Computed values

DFT (PBE) predicts that a Mg substitutional on Ca in CaGaN (space group No. 129) (site fraction 1/8) (remark: doubtful) has a substitution energy E_sub of 1.21 eV.
MACE-MPA-0 (machine-learned potential) predicts that Fe substituting for Pt in Mg2PtSi (space group P63/mmc) (1 in 8) has a substitution energy E_sub of 1.78 eV.
DFT (PBEsol) predicts that an I substitutional on Se in Li2Mg3As2Se (space group No. 123) (site fraction 1/4) has a substitution energy E_sub of 1.03 eV.
AM05 predicts that a Br substitutional on S (site 2 of 3) in Cd2Zn2S3Se (space group No. 156) (site fraction 1/12) (remark: doubtful: it includes the strain energy of another functional's geometry) has a substitution energy E_sub of 1.11 eV.
DFT (PBEsol) gives Co substituting for Ni in TiNiSi4 (space group R-3m) (1 in 4) a substitution energy E_sub of -0.54 eV.
revTPSS predicts that a Cd substitutional on Na in NaLiBa2H6 (space group No. 225) (site fraction 1/4) (remark: doubtful: it includes the strain energy of another functional's geometry) has a substitution energy E_sub of 2.01 eV.
r2SCAN meta-GGA predicts that a Sb substitutional on Si (site 2 of 2) in SiGe (space group No. 186) (site fraction 1/16) has a substitution energy E_sub of 1.03 eV.
DFT (PBE) gives a Ge substitutional on Ga in Al3GaSb2As2 (space group No. 42) (site fraction 1/4) a substitution energy E_sub of 1.01 eV.
vdW-DF-cx gives a Hg substitutional on Cd in LiCdC12 (space group No. 191) (site fraction 1/4) (remark: doubtful: it includes the strain energy of another functional's geometry) a substitution energy E_sub of -0.43 eV.
PET-OMAD-S (machine-learned potential) predicts that Cd substituting for Tl in Tl2BiSbTe4 (space group P-1) (1 in 8) has a substitution energy E_sub of 0.33 eV.
rev-vdW-DF2 predicts that a W substitutional on Mo in TiMoSi4 (space group No. 22) (site fraction 1/6) (remark: doubtful: it includes the strain energy of another functional's geometry) has a substitution energy E_sub of 0.54 eV.
DFT (PBE) predicts that a vanadium substitutional on Hg (next to 4 Te) in Hg3STe2 (space group No. 156) (site fraction 1/12) (remark: doubtful: it includes the strain energy of another functional's geometry) has a substitution energy E_sub of 0.68 eV.
TPSS gives W substituting for Na in NaFeAs (space group P4/nmm) (1 in 8) (remark: doubtful: it includes the strain energy of another functional's geometry) a substitution energy E_sub of 2.07 eV.
r2SCAN+rVV10 predicts that a Pb substitutional on Al in LaYAl2O6 (space group No. 155) (site fraction 1/8) has a substitution energy E_sub of 9.41 eV.
DFT (PBE) predicts that S substituting for N (site 1 of 2) in beta-Ge3N4 (space group P63/m) (1 in 16) has a substitution energy E_sub of 2.60 eV.
r2SCAN+rVV10 predicts that an O substitutional on N in AlBNP (space group No. 187) (site fraction 1/12) (remark: doubtful: it includes the strain energy of another functional's geometry) has a substitution energy E_sub of -3.31 eV.
r2SCAN meta-GGA gives a S substitutional on N (next to 1 Al and 5 Sc) in Sc3AlN4 (space group No. 65) (site fraction 1/16) a substitution energy E_sub of 2.07 eV.
MACE-MPA-0 (machine-learned potential) gives a S substitutional on N in wurtzite aluminium nitride (space group No. 186) (site fraction 1/18) a substitution energy E_sub of 2.39 eV.
DFT-LDA predicts that a Br substitutional on Te (site 1 of 2) in Zr2SSeTe2 (space group No. 156) (site fraction 1/8) (remark: doubtful: it includes the strain energy of another functional's geometry) has a substitution energy E_sub of -1.53 eV.
revPBE+D3(BJ) gives a Sb substitutional on Ge (4-fold site) in GeSi2N4 (space group No. 160) (site fraction 1/4) (remark: doubtful: it includes the strain energy of another functional's geometry) a substitution energy E_sub of 4.25 eV.
DFT (PBEsol) predicts that As substituting for Si (next to 2 Si, 3 Ti and 4 Zr) in ZrTiSi2 (space group Pmc21) (1 in 16) has a substitution energy E_sub of 0.25 eV.
DFT-LDA predicts that an Au substitutional on Hg in MgHgIn4S8 (space group No. 216) (site fraction 1/4) (remark: doubtful: it includes the strain energy of another functional's geometry) has a substitution energy E_sub of 1.27 eV.
SevenNet-0 (machine-learned potential) gives Sr substituting for La in pyrochlore La2Ti2O7 (space group Fd-3m) (1 in 8) a substitution energy E_sub of 2.27 eV.
PET-OMAD-S (machine-learned potential) predicts that a Ge substitutional on In in Zr2InN (space group No. 194) (site fraction 1/8) has a substitution energy E_sub of -0.20 eV.